| compound | symmetry | case | functional | result |
|---|---|---|---|---|
| CuBeSe2 | No. 122 | - | r2SCAN | cell volume per atom 18.7 Å3/atom |
| Rb4Te3S3 | P1 | (110) surface | r²SCAN+rVV10 | specific surface energy 0.30 J/m2 |
| Ag3Sn2Ge3As6 | No. 217 | temperature: 300 | Boltzmann equation in r²SCAN | r2SCAN average phonon linewidth-to-frequency ratio at 300 K 4.3 % |
| Ba8AgP5 | No. 1 | - | r²SCAN+rVV10 | theoretical min. direct gap 1.01 eV |
| ZnAl4ON4 | No. 186 | - | r2SCAN | cell volume per atom 10.6 Å3/atom |
| GeSbTe | No. 164 | - | r²SCAN+rVV10 | width of the hyperbolic energy window 0.00 eV; chroma in the L*a*b* color space 2; CIE L* 82; CIELAB red–green component -1; CIELAB yellow-blue coordinate b* -2; smallest principal value of ħω_p 1.15 eV |
| Ca3MgZn6N6F2(11-20) surface | No. 160 | - | r2SCAN | specific surface energy 1.40 J/m2 |
| Li4ZnGa2 | No. 166 | - | r2SCAN | percentage of the positive CTE contribution offset by negative-Grüneisen modes at 300 K (r2SCAN) 0.00 %; αV/3 at 300 K (r2SCAN, full QHA) 34.6 ×10⁻⁶ K⁻¹; Young's modulus times the square of the r2SCAN mean linear thermal expansion coefficient at 300 K 74.6 J/(m³ K²) |